r2SCAN run on YbIrSi (space group Pnma) finished: ytterbium 5d occupation number per atom = 2.1, DOS-weighted average of E − EF over occupied Yb 5d states = -3.65 eV, ytterbium 4f occupation number per atom = 13.5, DOS-weighted average of E − EF over occupied Yb 4f states = -0.77 eV, iridium 5d occupation number per atom = 8.0, DOS-weighted average of E − EF over occupied Ir 5d states = -3.13 eV
r2SCAN run on CaLaAg4 (space group F-43m) finished: electric field gradient (EFG) Vzz at calcium nuclei = 0.00 ×10²¹ V/m², electric field gradient (EFG) Vzz at lanthanum nuclei = 0.00 ×10²¹ V/m², electric field gradient (EFG) Vzz at silver nuclei = -5.16 ×10²¹ V/m², η of the EFG at Ag = 0.00
r2SCAN run on TiFeSi (space group P-62m) finished: Bader volume averaged over Ti sites = 9.7 Å3, Bader volume averaged over Fe sites = 13.3 Å3, Bader volume averaged over Si sites = 16.5 Å3
r2SCAN run on ordered Cs0.5K0.5BH4 (space group R-3m) finished: me* (DOS) = 1.5 mₑ, effective density of states in the conduction band at 300 K = 4.4e+19 cm^-3, energy separation to the next conduction band = 1.56 eV, hole effective mass mh* = 4.5 mₑ, valence-band density-of-states effective mass = 5.7 mₑ, effective density of states for holes at T = 300 K = 3.4e+20 cm^-3